Simulation summary

PBEsol gives NaO₃I (P2₁3) a theoretical density of 4.218 g/cc, an average nearest-neighbor distance of 1.949 angstrom, a unit-cell parameter a of 6.779 angstrom and an avg. distance from I to its 3 NNs of 1.833 angstrom. In experiments on NaO3I (Pnma), the density is 4.3 g/cm³.

PBE gives SnGeO4 (C2) a theoretical density of 3.638 g/cc, an average nearest-neighbor distance of 1.849 angstrom, a unit-cell parameter a of 9.335 angstrom, a unit-cell parameter b of 5.378 angstrom, a unit-cell edge length c of 9.288 angstrom and a lattice parameter β (conventional cell) of 91.46 degrees.

r2SCAN predicts that Ni₄LuY₃Sb₄ (P4̄3m) has a theoretical density of 7.709 g/cc, an average nearest-neighbor distance of 2.721 angstrom, a unit-cell parameter a of 6.305 angstrom, an avg. distance from Lu to its 4 NNs of 2.703 angstrom and an avg. distance from Y to its 4 NNs of 2.739 angstrom.

PBEsol predicts that YTaO₄ (yttrium orthotantalate) (C2/m) has a theoretical density of 6.114 g/cc, an average nearest-neighbor distance of 1.971 angstrom, a unit-cell parameter a of 13.45 angstrom, a unit-cell parameter b of 3.964 angstrom, a unit-cell edge length c of 7.093 angstrom and a lattice parameter β (conventional cell) of 106.5 degrees. In the lab, YTaO4 (phase not stated) shows a density of 7.5 g/cm³ (Nb-activated phosphor).

PBEsol gives W₂Mo₄C₃Si₃ (P321) a theoretical density of 9.781 g/cc, an average nearest-neighbor distance of 2.279 angstrom, a unit-cell parameter a of 5.123 angstrom, a unit-cell edge length c of 6.511 angstrom, an avg. distance from Mo to its 3 NNs of 2.205 angstrom and an avg. distance from W to its 3 NNs of 2.190 angstrom.

PBEsol predicts that ordered In₀.₁₂₅Ga₀.₈₇₅Se (P4̄2m) has a theoretical density of 5.633 g/cc, an average nearest-neighbor distance of 2.626 angstrom, a unit-cell parameter a of 7.590 angstrom, a unit-cell edge length c of 6.318 angstrom, an avg. distance from In to its 4 NNs of 2.593 angstrom and an avg. distance from Ga to its 4 NNs of 2.854 angstrom.

PBEsol gives Pt₂RuPd₃Si₃ (Amm2) a theoretical density of 11.68 g/cc, an average nearest-neighbor distance of 2.414 angstrom, a unit-cell parameter a of 3.650 angstrom, a unit-cell parameter b of 11.12 angstrom, a unit-cell edge length c of 6.269 angstrom and an avg. distance from Ru to its 4 NNs of 2.371 angstrom.

PBE gives In₂Ag₂SeS₃ (C2) a theoretical density of 4.937 g/cc, an average nearest-neighbor distance of 2.540 angstrom, a unit-cell parameter a of 13.06 angstrom, a unit-cell parameter b of 5.961 angstrom, a unit-cell edge length c of 6.018 angstrom and a lattice parameter β (conventional cell) of 117.1 degrees.

PBEsol predicts that Mo₃TiCN₃ (P3m1) has a theoretical density of 8.186 g/cc, an average nearest-neighbor distance of 2.132 angstrom, a unit-cell parameter a of 2.851 angstrom, a unit-cell edge length c of 11.23 angstrom, an avg. distance from N to its 6 NNs of 2.167 angstrom and an avg. distance from C to its 6 NNs of 2.156 angstrom.

PBE predicts that Ti₂SiO₆ (C2) has a theoretical density of 2.267 g/cc, an average nearest-neighbor distance of 1.715 angstrom, a unit-cell parameter a of 9.397 angstrom, a unit-cell parameter b of 5.641 angstrom, a unit-cell edge length c of 6.075 angstrom and a lattice parameter β (conventional cell) of 90.40 degrees.

PBE gives In3AlGaAsSb4 (Cm) a theoretical density of 5.159 g/cc, an average nearest-neighbor distance of 2.687 angstrom, a unit-cell parameter a of 14.97 angstrom, a unit-cell parameter b of 4.507 angstrom, a unit-cell edge length c of 11.04 angstrom and a lattice parameter β (conventional cell) of 119.9 degrees.

PBEsol gives PtPd₂Cs₂S₄ (Fmmm) a theoretical density of 5.668 g/cc, an average nearest-neighbor distance of 2.632 angstrom, a unit-cell parameter a of 6.237 angstrom, a unit-cell parameter b of 10.83 angstrom, a unit-cell edge length c of 13.91 angstrom and an avg. distance from Pt to its 4 NNs of 2.335 angstrom.